DFT results

rhombohedral ZrMn2Fe3 (#160)
functional: r2SCAN
incompressibility: 120 GPa

monoclinic sodium holmium tetrafluoride (#5)
functional: r2SCAN
shear modulus: 38 GPa
modulus of elasticity: 96 GPa